Simulation summary

Task: estimate the r²SCAN ΔSCF on HSE06 geometries result for an Al atom (bonded to 1 H at 1.70 Å and 4 As at 2.44 to 2.76 Å; bonded to the added H; 3.9 Å into the Al0.25Ga0.75As from the interface) at interstitial H (charge -1; 4.8 Å into the Al0.25Ga0.75As from the interface) in a stack of fully strained Al0.25Ga0.75As on (001) GaAs (remark: atoms' shifts narrowly missed their lab check; one small model of the interface; the alloy is an ordered stand-in; the frozen core made Al's shifts 12% off in test molecules).
Answer: core-level Al 2p binding-energy shift (relative to the mean line inside the Al0.25Ga0.75As without the defect) -0.74 eV